Calculated properties

formula; system; functional; remark; result
amorphous Ta2O5 bearing 4.7 OH groups per square nanometer; "Ta atom (in Cl3Ta; bonded to 3 Cl, and to 3 O of the surface) of the adsorbed product of the step O-H* + O-TaCl4* → (O)2TaCl3* + HCl (earlier: TaCl5 binds at O-H and loses Cl as HCl), coverage 0.79 × 10¹⁴ cm⁻²"; PBEsol ΔSCF on r2SCAN+rVV10 geometries; "its lab check passed, but had no case like this; one small patch, and a learned potential made the glass; the surface is metastable, as it has a lower form; its calibration, in a metal, may not carry over; the product may have lower forms; less sure for a transition metal in a compound"; core-level Ta 4f7/2 binding energy (from the vacuum level of the adsorbate-free surface, calibrated to one measured line) 30.07 eV
bare cubic TaN(100), distorted; "surface Ta atom (bonded to 5 N, and to Sn of the adsorbate; 0.7 Å below the adsorbate-free surface's top heavy atom) beside reacted Sn(NMe2)4 (split into C6H18N3Sn (on Ta) and C2H6N (on Ta)), coverage 0.65 per nm²"; RPBE ΔSCF on r2SCAN+rVV10 geometries; "its lab check passed, but had no case like this; the thin slab distorts; the surface is metastable, as it has a lower form; the slab is probably too thin, so it may be 0.4 eV off; its calibration, in a metal, may not carry over; other products may be lower"; core-level Ta 4f7/2 binding energy (from the Fermi level, calibrated to one measured line) 23.64 eV
p(2×2) asymmetric-dimer reconstruction of clean Si(100); "Ta atom (in C12H29N3Ta; bonded to 3 N, and to Si of the surface) of reacted Ta(NtBu)(NEt2)3 (split into C12H29N3Ta (on Si) and C4H10N (on Si)), coverage 0.42 × 10¹⁴ cm⁻²"; r2SCAN ΔSCF on r2SCAN+rVV10 geometries; "its lab check passed, but had no case like this; its calibration, in a metal, may not carry over; other products may be lower; less sure, as electrons probably drifted into a level that the hole pulls down; less sure for a transition metal in a compound"; core-level Ta 4f7/2 binding energy (from the vacuum level of the adsorbate-free surface, calibrated to one measured line) 29.54 eV
clean Ta(110) surface; "surface Ta atom (bonded to 10 Ta, and to 3 C and Ru of the adsorbate; 0.1 Å above the adsorbate-free surface's top heavy atom) beside reacted Ru(EtCp)2 (split into C14H17Ru (on Ta) and H (on Ta)), coverage 0.81 × 10¹⁴ cm⁻²"; RPBE ΔSCF on r2SCAN+rVV10 geometries; "its lab check passed, but had no case like this; other products may be lower"; "core-level Ta 4f7/2 binding energy (from the Fermi level, calibrated to one measured line) 22.20 eV; core-level Ta 4f7/2 binding-energy shift (relative to the substrate's own line) 0.63 eV"
bare (010) surface of NiSi (space group Pnma, b < a and b < c); Ta atom (bonded to 5 N) of intact adsorbed Ta(NMe2)5, coverage 0.44 × 10¹⁴ cm⁻²; RPBE ΔSCF on r2SCAN+rVV10 geometries; "its lab check passed, but had no case like this; the thin slab distorts; the surface is metastable, as it has a lower form; its calibration, in a metal, may not carry over; at best metastable, as a reacted form is lower; less sure for a transition metal in a compound"; core-level Ta 4f7/2 binding energy (from the Fermi level, calibrated to one measured line) 24.86 eV
Si3N4(0001) (β phase, OH: 6.0 nm⁻², NH: 6.0 nm⁻²); "Ta atom (in C16H40N4Ta, which has no bond to the surface; bonded to 4 N) of reacted Ta(NtBu)(NEt2)3 (turned into C16H40N4Ta (with H from the slab, with no bond to the surface)), coverage 0.67 × 10¹⁴ cm⁻²"; r2SCAN ΔSCF on r2SCAN+rVV10 geometries; "its lab check passed, but had no case like this; the surface is metastable, as it has a lower form; its calibration, in a metal, may not carry over; other products may be lower; less sure for a transition metal in a compound"; core-level Ta 4f7/2 binding energy (from the vacuum level of the adsorbate-free surface, calibrated to one measured line) 30.17 eV